Compound  Space group  System  Theory  Result
ScAgBa$_{2}$O$_{4}$  P4/mmm  -  DFT-HSE06  frequency of the highest optical mode at Γ calculated with the HSE06 hybrid functional, neglecting LO–TO splitting 603 cm^-1; HSE06 Raman efficiency of the most intense line above 50 cm⁻¹ 143.9 10⁻⁹ per cm and steradian; total Raman scattering efficiency above 50 cm⁻¹ (HSE06, LO modes excluded) 245.2 10⁻⁹ per cm and steradian; area of the most intense Raman band as a percentage of the total spectral area (HSE06) 59 %; position of the strongest Raman peak (HSE06) 603 cm^-1
SnZnAg$_{2}$Te$_{3}$Se  Cm  -  r2SCAN+rVV10  volume 30 Å3/atom
Sn$_{5}$Yb$_{3}$(112) surface  Cmcm  -  DFT-r2SCAN  work function Φ 4.0 eV
cation-ordered orthorhombic TiZnN$_{2}$  -  -  r2SCANh  theoretical E$_{g}$ (direct) 3.83 eV; volumetric mass density 4.92 g/cm3; formation energy with respect to competing phases -70 meV/atom
V$_{3}$Sc$_{2}$Si$_{4}$(100) surface  P2$_{1}$/c  -  DFT-r2SCAN  work function Φ 4.6 eV
hexagonal Na$_{3}$P  -  -  DFT-HSE06  theoretical bandgap energy 1.1 eV
ordered Cd$_{0.5}$Zn$_{0.5}$SnSb$_{2}$  I-4  -  r2SCAN+rVV10 with the gap of HSE06, with independent particles  Im(ñ) of the film at 193 nm 2.29; n (film, λ = 193 nm) 0.97
Fe3Pd8  C2/m  -  DFT-r2SCAN  ΔE$_{f}$ -0.2 eV atom⁻¹
NiW$_{3}$B$_{3}$(130) surface  Cmcm  no spin  DFT-r2SCAN  γ$_{surf}$ 3.0 J m⁻²
B  Pnnm  -  DFT-HSE06  magnetization M 0.0 Bohr magnetons per atom
As$_{3}$Se$_{2}$S  P-3m1  -  vdW-DF-cx  ΔE$_{f}$ -0.1 eV atom⁻¹
PdSbTe  P213  -  r2SCAN+rVV10  volumetric mass density 8.31 g/cm3; formation energy with respect to competing phases -33 meV/atom; crystal binding energy relative to isolated atoms 3.63 eV atom⁻¹; total DOS at the Fermi energy 0.43 per eV per atom
MoV$_{3}$O$_{6}$  R3  -  derived from displacements and Berry phases for the dielectric response (r2SCAN+U)  average frequency ω$_{avg}$ of the polar lattice vibrations 366 cm^-1
WTa$_{3}$Te$_{2}$S$_{6}$  Imm2  -  rev-vdW-DF2  volume 21 Å3/atom
TaRbO$_{3}$  R3m  -  DFT-r2SCAN  volumetric mass density 7.88 g/cm3; formation energy with respect to competing phases 22 meV/atom; crystal binding energy relative to isolated atoms 6.25 eV atom⁻¹
CaSeO$_{4}$  I4$_{1}$/a  -  DFT-r2SCAN  volume 12 Å3/atom
Tb₃RhGe₃  C2/m  -  DFT-r2SCAN  bulk resistivity at room temperature 98 μΩ-cm
Y3Te4  C2/m  -  r2SCAN+rVV10  reflectivity difference ΔR between polarisations at λ = 633 nm 6 points; imaginary part of the interband dielectric function averaged over 800–2500 nm 2.5; average C$_{abs}$/V of a small sphere in water (λ = 700–1350 nm) 10.7 μm² per μm³; average C$_{abs}$/V of a small sphere in water (λ = 400–700 nm) 7.2 μm² per μm³
GeAsTe$_{2}$  P4/mmm  -  r2SCAN+rVV10  volumetric mass density 6.53 g/cm3; formation energy with respect to competing phases 109 meV/atom; crystal binding energy relative to isolated atoms 2.96 eV atom⁻¹; total DOS at the Fermi energy 0.48 per eV per atom
Al$_{5}$NiFe  Cmcm  -  DFT-r2SCAN  magnetization M 0.0 Bohr magnetons per atom
NiZnGe$_{2}$O$_{6}$  C2/c  -  Boltzmann equation in r2SCAN+U  r2SCAN+U average phonon linewidth-to-frequency ratio at 300 K 1.7 %
GeSeS  P2$_{1}$/c  -  r2SCANh  static ε$_{r}$ 6
L21 AlNbCo$_{2}$  -  -  DFT-r2SCAN  G 111 GPa; Young's modulus (Y) 281 GPa
monoclinic ScBiO$_{3}$  -  gap: G0W0, wavelength: 365, pitch: 164, height: 292  Meep, on r2SCAN with the gap of G₀W₀@r2SCAN  flat-lens zone efficiency at λ = 365 nm 82.5 %
ordered Zr$_{0.25}$Ti$_{0.75}$N  R-3m  -  isotropic Eliashberg theory in r2SCAN  superconducting critical temperature T$_{c}$ from the isotropic Eliashberg equations 12.2 K
Bi$_{2}$O$_{6}$C$_{4}$  C2/m  -  the Bethe-Salpeter equation for an X-ray absorption spectrum (on r2SCAN's bands)  BSE absorption cross-section at the first C K-edge peak 5.70 Mb
AuPd$_{2}$Zr$_{2}$  Cmcm  -  DFT-r2SCAN  ratio of the second-largest to the largest principal plasma energy 0.99; solar absorptance of a flat surface 49 %; light transmittance τ$_{v}$ of a layer of thickness 10 nm under daylight illumination 33 %; plasmonic quality factor −ε$_{1}$/ε$_{2}$ at 633 nm 0.00; R(633 nm) 45 %; reflectivity difference ΔR between polarisations at λ = 633 nm 7 points
La4Ni3O10  I4/mmm  -  r2SCAN, with independent particles  Im(ñ) of the film at 365 nm 0.40; n (film, λ = 365 nm) 2.07
Ga$_{4}$GeSb$_{2}$Se  I-42m  -  DFT-HSE06  electron complexity factor (HSE06) 1.1; effective mass m* of electrons along the axis of smallest mass from the HSE06 hybrid functional 0.10 mₑ; HSE06 conduction-band effective mass in the heavy-mass direction 0.10 mₑ; min[E$_{CB2}$(k) − E$_{CB1}$(k)] for k near the CBM (HSE06) 0.97 eV; assured Fermi surface complexity factor for electrons from HSE06 0.8; assured m*$_{DOS}$,e (HSE06) 0.05 mₑ
K2NaAs  P63/mmc  gap: G0W0, wavelength: 589, thickness: 500  r2SCAN with spin-orbit coupling, by independent particles and with the shift to G0W0's gap, where absorption reaches 1 per μm  photon energy at α = 1 × 10⁴ cm⁻¹ including spin-orbit coupling (SOC) 1.25 eV
BeCd$_{4}$Te$_{5}$(210) surface  I-4  -  DFT-r2SCAN  γ$_{surf}$ 0.3 J m⁻²
SnSc$_{3}$N$_{2}$  P6$_{3}$/mmc  start: r²SCAN  G₀W₀@r2SCAN  Z(E$_{F}$) from r2SCAN-based G0W0 0.71; G0W0/r2SCAN relative band narrowing at E$_{F}$ -7 %; occupied quasiparticle bandwidth from one-shot GW on r2SCAN 10.98 eV